Computed values

Task: estimate the r2SCAN+rVV10 result for wurtzite AlN alloyed with Zn and Sn at 25% and 25% of the cation sites, respectively (fully relaxed, single Al24Zn12Sn12N48 SQS, single domain) (remark: not checked against measurements).
Answer: piezoelectric stress coefficient e33 1.36 C/m2, piezoelectric stress coefficient e31 -0.57 C/m2, piezoelectric stress coefficient e15 -0.39 C/m2 and piezoelectric stress constant e31,f of a clamped thin film -1.00 C/m2

Task: estimate the DFT-r2SCAN result for In-doped wurtzite Al0.83Sc0.17N with In on 4.17% of cation sites (fully relaxed, single Al38Sc8In2N48 SQS, single domain) (remark: not checked against measurements).
Answer: piezoelectric stress coefficient e33 1.79 C/m2, piezoelectric stress coefficient e31 -0.65 C/m2, piezoelectric stress coefficient e15 -0.29 C/m2 and piezoelectric stress constant e31,f of a clamped thin film -1.39 C/m2

Task: estimate the DFT-PBEsol result for Al-substituted polar orthorhombic HfO2 with Al on 6.25% of cation sites and 1.56% of the O sites vacant to compensate it (biaxially strained (-3%) (001) film, one Hf30Al2O63 special quasi-random supercell, monodomain state, direction 1 the long axis and direction 3 the polar axis, with P measured from fluorite) (remark: not checked against measurements).
Answer: piezoelectric stress coefficient e33 0.05 C/m2, piezoelectric stress coefficient e31 0.18 C/m2, piezoelectric stress coefficient e32 -1.50 C/m2, piezoelectric stress coefficient e15 0.21 C/m2 and piezoelectric stress coefficient e24 1.10 C/m2

Task: estimate the r2SCAN+rVV10 result for wurtzite Al0.67Sc0.33N alloyed with Zn and Ti at 8.33% and 8.33% of the cation sites, respectively (fully relaxed, single Al24Sc16Ti4Zn4N48 SQS, single domain) (remark: not checked against measurements; functionals disagree widely).
Answer: piezoelectric stress coefficient e33 3.06 C/m2

Task: estimate the r2SCAN+rVV10 result for polar orthorhombic (Pca21) Hf0.5Zr0.5O2 with Nd on 12.5% of the cation sites and compensating vacancies on 3.12% of the O sites (stress-free, one quasi-random Hf14Zr14Nd4O62 cell, single domain, axis 1 the long one and 3 along the polarization as counted from fluorite) (remark: not checked against measurements).
Answer: piezoelectric stress coefficient e33 -1.03 C/m2, piezoelectric stress coefficient e31 -0.42 C/m2, piezoelectric stress coefficient e32 -1.22 C/m2, piezoelectric stress coefficient e15 0.16 C/m2 and piezoelectric stress coefficient e24 0.71 C/m2

Task: estimate the DFT (LDA) result for wurtzite AlN doped with Zr (6.25% of cation sites), charge-compensated by cation vacancies (2.08% of cation sites) ((0001)-oriented film at 0% biaxial strain, single Al44Zr3N48 special quasirandom structure, monodomain) (remark: not checked against measurements).
Answer: piezoelectric stress coefficient e33 2.24 C/m2, piezoelectric stress coefficient e31 -0.68 C/m2, piezoelectric stress coefficient e15 -0.32 C/m2 and piezoelectric stress constant e31,f of a clamped thin film -1.54 C/m2

Task: estimate the DFT (LDA) result for Gd/F co-substituted polar orthorhombic ZrO2, Gd at 12.5% of the cation sublattice and F at 6.25% of the anion sublattice (zero external stress, one Zr28Gd4O60F4 SQS supercell, one domain, index 1 for the long axis and 3 for the polar axis, pointing along P relative to fluorite) (remark: not checked against measurements).
Answer: piezoelectric stress coefficient e33 -1.50 C/m2, piezoelectric stress coefficient e31 -0.90 C/m2, piezoelectric stress coefficient e32 -1.32 C/m2, piezoelectric stress coefficient e15 -0.09 C/m2 and piezoelectric stress coefficient e24 0.72 C/m2

Task: estimate the r2SCAN+rVV10 result for wurtzite GaN alloyed with Zn and Nb at 33.3% and 16.7% of the cation sites, respectively (fully relaxed, single Ga24Zn16Nb8N48 SQS, single domain) (remark: not checked against measurements).
Answer: piezoelectric stress coefficient e33 1.47 C/m2, piezoelectric stress coefficient e31 -0.42 C/m2, piezoelectric stress coefficient e15 -0.17 C/m2 and piezoelectric stress constant e31,f of a clamped thin film -1.04 C/m2

Task: estimate the DFT-PBEsol result for polar orthorhombic (Pca21) HfO2 with Gd on 6.25% of the cation sites and compensating vacancies on 1.56% of the O sites ((001) film at 0% biaxial strain, one quasi-random Hf30Gd2O63 cell, single domain, axis 1 the long one and 3 along the polarization as counted from fluorite) (remark: not checked against measurements).
Answer: piezoelectric stress coefficient e33 -1.32 C/m2, piezoelectric stress coefficient e31 -1.36 C/m2, piezoelectric stress coefficient e32 -1.37 C/m2, piezoelectric stress coefficient e15 -0.20 C/m2 and piezoelectric stress coefficient e24 0.64 C/m2

Task: estimate the DFT-r2SCAN result for In-doped wurtzite AlN with In on 33.3% of cation sites ((0001)-oriented film at -1% biaxial strain, single Al32In16N48 special quasirandom structure, monodomain) (remark: not checked against measurements).
Answer: piezoelectric stress coefficient e33 1.10 C/m2, piezoelectric stress coefficient e31 -0.64 C/m2, piezoelectric stress coefficient e15 -0.43 C/m2 and piezoelectric stress constant e31,f of a clamped thin film -0.96 C/m2

Task: estimate the DFT (LDA) result for wurtzite AlN alloyed with Li and Si at 4.17% and 8.33% of the cation sites, respectively (fully relaxed, single Al42Si4Li2N48 SQS, single domain) (remark: not checked against measurements).
Answer: piezoelectric stress coefficient e33 1.63 C/m2, piezoelectric stress coefficient e31 -0.64 C/m2, piezoelectric stress coefficient e15 -0.35 C/m2 and piezoelectric stress constant e31,f of a clamped thin film -1.13 C/m2

Q: What does DFT (LDA) give for wurtzite Ga0.75Sc0.25N with Lu on 4.17% of the cation sites (stress-free, one quasi-random Ga34Sc12Lu2N48 cell, single domain) (remark: not checked against measurements)?
A: The piezoelectric stress coefficient e33 is 1.74 C/m2, the piezoelectric stress coefficient e31 is -0.56 C/m2, the piezoelectric stress coefficient e15 is -0.29 C/m2 and the piezoelectric stress constant e31,f of a clamped thin film is -1.45 C/m2.

Q: What does DFT-HSE06 give for wz-Al0.67Sc0.33N alloyed with P at an anion fraction of 4.17% (fully relaxed, single Al32Sc16P2N46 SQS, single domain) (remark: not checked against measurements)?
A: The piezoelectric stress coefficient e33 is 2.12 C/m2, the piezoelectric stress coefficient e31 is -0.61 C/m2, the piezoelectric stress coefficient e15 is -0.24 C/m2 and the piezoelectric stress constant e31,f of a clamped thin film is -1.72 C/m2.

Task: estimate the r2SCAN+rVV10 result for wurtzite GaN alloyed with Zn and Ti at 16.7% and 16.7% of the cation sites, respectively ((0001)-oriented film at +2% biaxial strain, single Ga32Zn8Ti8N48 special quasirandom structure, monodomain) (remark: not checked against measurements).
Answer: piezoelectric stress coefficient e33 1.41 C/m2, piezoelectric stress coefficient e31 -0.21 C/m2, piezoelectric stress coefficient e15 -0.13 C/m2 and piezoelectric stress constant e31,f of a clamped thin film -0.74 C/m2

Q: What does DFT-HSE06 give for wurtzite ZnO alloyed with Na and Ga at 25% and 25% of the cation sites, respectively (fully relaxed, single Zn24Na12Ga12O48 SQS, single domain) (remark: not checked against measurements)?
A: The piezoelectric stress coefficient e33 is 1.13 C/m2, the piezoelectric stress coefficient e31 is -0.37 C/m2, the piezoelectric stress coefficient e15 is -0.30 C/m2 and the piezoelectric stress constant e31,f of a clamped thin film is -0.90 C/m2.

Q: What does r2SCAN+rVV10 give for La-doped wurtzite Al0.67Sc0.33N with La on 16.7% of cation sites ((0001)-oriented film at 0% biaxial strain, single Al24Sc16La8N48 special quasirandom structure, monodomain) (remark: not checked against measurements)?
A: The piezoelectric stress coefficient e33 is 2.09 C/m2, the piezoelectric stress coefficient e31 is -0.72 C/m2, the piezoelectric stress coefficient e15 is -0.51 C/m2 and the piezoelectric stress constant e31,f of a clamped thin film is -1.94 C/m2.